When the reaction Ga-O-H* + SiH3(NiPr2) → Ga-O-SiH3* + HNiPr2 (next cycle's ligand exchange; following O-H* + GaMe3 → O-GaMe2* + CH4 and then O-GaMe2* + H2O → O-GaMe(OH)* + CH4 and then O-GaMe(OH)* + H2O → O-Ga(OH)2* + CH4; the grafted Ga is bonded to one O and one OH of the surface) on OH-terminated α-cristobalite SiO2(101) with 4.9 OH nm⁻² as single silanols (lateral cell size 1.63 nm²) is calculated with r²SCAN+rVV10 (remark: the reference surface relaxed to a lower form; the starting fragment isn't quite the equation's), the zero-point correction to the activation barrier (from an intermediate) is -0.03 eV, the zero-point vibrational energy (ZPVE) correction to the transition state energy with respect to the isolated reactants is -0.01 eV, the zero-point energy correction to the adsorption energy before reaction is -0.02 eV and the ΔE_ZPE of reaction, separated products minus separated reactants is 0.02 eV.